First-principles data

(2×2) oxygen-covered Ru(0001) surface (¼ ML in threefold hcp sites), reaction Hf(NMe2)4 → C8H23HfN4* + H* (by C-H scission, on the surface's metal atoms; Hf(NMe2)4 = tetrakis(dimethylamido)hafnium), 1.01 nm² cell, gas at 10 Pa by transition-state theory on optB88-vdW//r2SCAN+rVV10 (remark: r2SCAN+rVV10 missed its lab check on sticking probabilities; crowded by its periodic images; with estimated vibrations) => Arrhenius activation energy for reaction from the adsorbed state (250 °C) 0.67 eV, log10 of the surface reaction rate constant relative to the adsorbed state, k in s⁻¹, T = 250 °C 8.0, log10 of the back-reaction rate constant in s⁻¹ at 250 °C 12.8, log10 of the reactive sticking coefficient at 250 °C 0.0
amorphous HfO2 with 6.7 OH per nm², reaction O-H* + PH2(tBu) → O-PH(tBu)* + H2 (PH2(tBu) = (tert-butyl)phosphine), 1.19 nm² cell, gas at 10 Pa by transition-state theory on r2SCAN+rVV10 (remark: this method missed its lab check on sticking probabilities; one patch of a glass that a learned potential made; other bonds change too; with estimated vibrations) => Arrhenius activation energy for reaction from the adsorbed state (250 °C) 2.12 eV, lg(A/s⁻¹) for the forward reaction of the adsorbed reactant, T = 250 °C 11.6, log10 of the surface reaction rate constant relative to the adsorbed state, k in s⁻¹, T = 250 °C -8.8, log10 of the back-reaction rate constant in s⁻¹ at 250 °C 8.0, log10 of the reactive sticking coefficient at 250 °C -17.1
bare TiN(100), reaction MoO2Cl2 → MoO2Cl* + Cl* at a full inhibitor layer of hexamethyldisilazane (bound by SiMe3(NHSiMe3) → Si2C6H18N* + ½ H2; 1.7 per nm²), less one molecule per cell,, 1.78 nm² cell, gas at 10 Pa by transition-state theory on rev-vdW-DF2//r2SCAN+rVV10 (remark: not checked against measurements; its electronic state is in doubt; with estimated vibrations) => Arrhenius activation energy for reaction from the adsorbed state (400 °C) 0.84 eV, log10 of the surface reaction rate constant relative to the adsorbed state, k in s⁻¹, T = 400 °C 6.9, log10 of the back-reaction rate constant in s⁻¹ at 400 °C 9.8, log10 of the forward turnover frequency in s⁻¹ at 400 °C, neglecting the reverse reaction 4.2
a-SiO₂ with an OH site density of 4.1 sites/nm², reaction O-H* + Ru(EtCp)2 → O-Ru(EtCp)* + EtCpH (Ru(EtCp)2 = bis(ethylcyclopentadienyl)ruthenium) at a full inhibitor layer of (diethylamino)trimethylsilane (bound by SiMe3(NEt2) + H* → SiC3H9* + C4H11N; 2.8 per nm²), less one molecule per cell,, 1.45 nm² cell, gas at 10 Pa by transition-state theory on HSE06-D3(BJ)//r2SCAN+rVV10 (remark: not checked against measurements; one patch of a glass that a learned potential made; the slab has a lower form; with estimated vibrations) => Arrhenius activation energy for reaction from the adsorbed state (250 °C) 2.66 eV, log10 of the surface reaction rate constant relative to the adsorbed state, k in s⁻¹, T = 250 °C -14.6, log10 of the back-reaction rate constant in s⁻¹ at 250 °C 6.1, EA (Arrhenius) for volatile product desorption at 250 °C 0.88 eV, 250 °C desorption rate constant of the gaseous product, as log10(k/s⁻¹) 9.3, log10 of the reactive sticking coefficient at 250 °C -25.1
a-Al₂O₃ with an OH site density of 7.2 sites/nm², reaction [C6H6N]* + Mo(cht)(CO)3 → [C6H6N]Mo(cht)(CO)2* + CO (Mo(cht)(CO)3 = tricarbonyl(cycloheptatriene)molybdenum) at a full inhibitor layer of aniline (bound by aniline + OH* → C6H6N* + H2O; 4.5 per nm²), 1.11 nm² cell, gas at 10 Pa by transition-state theory on r2SCAN+rVV10 (remark: not checked against measurements; from a constrained structure, not a true saddle; one patch of a glass that a learned potential made; the slab has a lower form; with estimated vibrations) => Arrhenius activation energy for reaction from the adsorbed state (250 °C) 5.77 eV, lg(A/s⁻¹) for the forward reaction of the adsorbed reactant, T = 250 °C 11.8, log10 of the surface reaction rate constant relative to the adsorbed state, k in s⁻¹, T = 250 °C -43.8, log10 of the reactive sticking coefficient at 250 °C -57.2
native oxide of molybdenum, modeled as amorphous MoO₃ with 4.1 OH per nm², reaction O-H* + MoCl5 → O-MoCl4* + HCl (with that O pulled off the surface), 1.46 nm² cell, gas at 10 Pa by transition-state theory on optB88-vdW//r2SCAN+rVV10 (remark: r2SCAN+rVV10 missed its lab check on sticking probabilities; an upper limit; from a constrained structure, not a true saddle; one patch of a glass that a learned potential made; with estimated vibrations) => Arrhenius activation energy for reaction from the adsorbed state (250 °C) 0.77 eV, log10 of the surface reaction rate constant relative to the adsorbed state, k in s⁻¹, T = 250 °C 5.5, log10 of the reactive sticking coefficient at 250 °C -1.4
a-TiO₂ with an OH site density of 4.1 sites/nm², reaction O-H* + Ru(PhEt)(Et-chd) → O-Ru(PhEt)(Et-chd·H)* (Ru(PhEt)(Et-chd) = (1-ethyl-1,4-cyclohexadiene)(ethylbenzene)ruthenium), 1.46 nm² cell, gas at 10 Pa by transition-state theory on optB88-vdW//r2SCAN+rVV10 (remark: r2SCAN+rVV10 missed its lab check on sticking probabilities; a higher saddle may lie on the way; a lower path may exist; crowded by its periodic images; one patch of a glass that a learned potential made; the saddle covers only part of the step) => Arrhenius activation energy for reaction from the adsorbed state (250 °C) 0.69 eV, log10 of the surface reaction rate constant relative to the adsorbed state, k in s⁻¹, T = 250 °C 5.2, log10 of the forward turnover frequency in s⁻¹ at 250 °C, neglecting the reverse reaction 4.1
clean copper (111) surface, reaction Ru(tmm)(CO)3 → Ru(tmm)(CO)2* + CO* (Ru(tmm)(CO)3 = tricarbonyl(trimethylenemethane)ruthenium) at a full inhibitor layer of 1,3-dimethylimidazol-2-ylidene (bound by IMe → C5H7N2* + ½ H2; 3.4 per nm²), less one molecule per cell,, 1.48 nm² cell, gas at 10 Pa by transition-state theory on optB88-vdW//r2SCAN+rVV10 (remark: not checked against measurements; the inhibitors move aside, over an unknown barrier; with estimated vibrations) => Arrhenius activation energy for reaction from the adsorbed state (250 °C) 1.44 eV, log10 of the surface reaction rate constant relative to the adsorbed state, k in s⁻¹, T = 250 °C -0.9, log10 of the back-reaction rate constant in s⁻¹ at 250 °C 6.1, log10 of the forward turnover frequency in s⁻¹ at 250 °C, neglecting the reverse reaction -8.8
amorphous Si3N4 with 4.3 F and 4.3 NH per nm², reaction N-H* + Hf(NMe2)4 → N-Hf(NMe2)3* + HNMe2 (Hf(NMe2)4 = tetrakis(dimethylamido)hafnium), 1.16 nm² cell, gas at 10 Pa by transition-state theory on r2SCAN+rVV10 (remark: this method missed its lab check on sticking probabilities; crowded by its periodic images; its edge-sharing tetrahedra may be unusually reactive; one patch of a glass that a learned potential made; the slab has a lower form; with estimated vibrations) => Arrhenius activation energy for reaction from the adsorbed state (250 °C) 0.45 eV, lg(A/s⁻¹) for the forward reaction of the adsorbed reactant, T = 250 °C 12.0, log10 of the surface reaction rate constant relative to the adsorbed state, k in s⁻¹, T = 250 °C 7.6, log10 of the back-reaction rate constant in s⁻¹ at 250 °C 3.7, log10 of the reactive sticking coefficient at 250 °C -2.4
bare W(110), reaction Mo(CO)6 → Mo(CO)5* + CO* at a full inhibitor layer of butyltrihydroxysilane (bound by Si(nBu)(OH)3 → SiC4H11O3* + ½ H2; 5.4 per nm²), less one molecule per cell,, 1.48 nm² cell, gas at 10 Pa by transition-state theory on rev-vdW-DF2//r2SCAN+rVV10 (remark: not checked against measurements; from a constrained structure, not a true saddle; the inhibitors move aside, over an unknown barrier; the reference layer relaxed to a lower form; with estimated vibrations) => Arrhenius activation energy for reaction from the adsorbed state (250 °C) 2.14 eV, log10 of the surface reaction rate constant relative to the adsorbed state, k in s⁻¹, T = 250 °C -10.6, log10 of the forward turnover frequency in s⁻¹ at 250 °C, neglecting the reverse reaction -19.4